With DFT-PBEsol, we obtain for spinel cadmium aluminate (remark: without LO-TO splitting) a highest phonon wavenumber at q = 0 (without LO–TO splitting) of 760 1/cm.

With DFT (LDA), we obtain for GaFeN8 (P-1) (remark: doubtful: it includes the strain energy of another functional's geometry) a formation energy per atom of 0.08 eV/atom.